First-principles data

mBEEF run on Fe2Ni10AsP (I4/mmm) (remark: doubtful: it includes the strain energy of another functional's geometry) finished: FeNi5P–FeNi5As mixing energy (P4/mmm endmembers as reference) = 4.403 meV/atom